Calculated properties

With r2SCAN + spin-orbit coupling, we obtain for barium fluorogermanate (BaGeF₆) (space group #166) a valence-band spin-splitting energy of 0.00 meV, a valence-band spin-splitting coefficient α of 0.00 eV Å, a conduction-band spin splitting of 0.00 meV and a CB spin-splitting coefficient α of 0.00 eV Å.